Crystal, Theory, Remark, Result
orthorhombic LaGaO3(100) on a tetragonal CuInS2(110) substrate, r2SCAN+rVV10, -, work of separation 1.23 J/m²; shortest distance across 2.10 Å; interface dipole -1.09 eV
Sb(0001) in contact with fluorite-type CeO2(110), r2SCAN+rVV10, this method failed a lab check: a work of adhesion's change between two substrates, work of separation 0.410 J/m²; work of adhesion (at most twice the metal's surface energy) 0.409 J/m²; contact angle 68.9 degrees